| compound | system | functional | remark | removal energy (at the easiest site found, with any ligands taken from the surface) [eV] |
|---|---|---|---|---|
| Si(111) with a full top-site H termination (one H per top Si atom) after adsorbing 0.9 HCl per nm² | removal of one surface atom as SiCl(g), 1.15 nm² cell | HSE06//r2SCAN+rVV10 | not checked against measurements; a rebuilt layer, which a real surface needn't reach; an upper bound | 6.26 |